With r2SCAN+rVV10, we obtain for hydroxylated monoclinic ZrO₂(1̄11) with a bridging OH coverage of 4.5 per nm², in which 1.5 OH per nm² have been replaced by Cl (periodic surface cell, 1.33 nm² in area) (remark: from a provisional projection) a mean Cl-Zr ICOHP (added Cl bonded to 1 Zr) of -3.20 eV and a mean Cl-Zr bond order ICOBI (added Cl bonded to 1 Zr) of 0.51.